First-principles data

Calculations on the (110) surface plane of GaTaO4 (gallium tantalate) (C2/m, monoclinic) (t_film = 3.6 Å) with r²SCAN yield an ionisation energy of 7.6 eV.
Calculations on the (110) surface plane of B2NP (Pmc21, orthorhombic) (t_film = 7.5 Å) with HSE12 yield an ionisation energy of 5.9 eV.
Calculations on a (110) film of CdSiSb2 (about 9 Å thick (on the ordered crystal's own axes)) with HISS yield an ionisation energy of 5.2 eV.
With HSE06+D3, we obtain for a two-dimensional (2D) nanosheet of SnSe2 (tin(IV) selenide) (R-3m, rhombohedral) (5 ML) an ionisation energy of 6.5 eV.
Calculations on the (110) surface plane of monoclinic aluminium niobate (t_film = 7.2 Å) with rVV10 yield an ionisation energy of 7.2 eV.
With r²SCAN, we obtain for the (001) surface of UPb2TeO8 (P21/c) (4.0 Å film) an ionisation energy of 6.2 eV.
Calculations on the (100) surface of SrCuNiF6 (C2) (5.4 Å film) with HISS yield an ionisation energy of 9.5 eV.
With r²SCAN, we obtain for the (11-20) surface plane of CaAg2Se2 (P-3m1, trigonal) (t_film = 6.4 Å) an ionisation energy of 4.9 eV.
Calculations on the (100) surface of MgBiS2Br (C2/m) (12.6 Å film) with r²SCAN yield an ionisation energy of 5.5 eV.
With LDA, we obtain for the (110) surface plane of Mg2Cr2O7 (C2/m, monoclinic) (t_film = 9.9 Å) an ionisation energy of 5.1 eV.
Calculations on the (010) surface plane of SrSbS2I (P21/m, monoclinic) (t_film = 7.9 Å) with r²SCAN yield an ionisation energy of 5.2 eV.
Calculations on the (010) surface plane of NaLiTe (Pnma, orthorhombic) (t_film = 11.4 Å) with HSE06 yield an ionisation energy of 5.1 eV.
With HSE06, we obtain for the (010) surface plane of Pb3S2Se (P21/m, monoclinic) (t_film = 9.0 Å) (remark: doubtful: the cells may differ in a second way, such as a distortion that only some of them made, so their differences needn't come from the stated change) an ionisation energy of 4.8 eV.
With sX-LDA, we obtain for the (110) surface plane of InGa2AlO6 (C2/c, monoclinic) (t_film = 13.0 Å) an ionisation energy of 8.0 eV.
With r²SCAN, we obtain for a (001)-oriented slab of CuBiO3 (thickness t ≈ 13 Å (ordered-cell indices)) an ionisation energy of 5.6 eV.
Calculations on the (100) surface plane of SrB2C2 (P4/mbm, tetragonal) (t_film = 10.8 Å) with PBEsol yield an ionisation energy of 4.2 eV.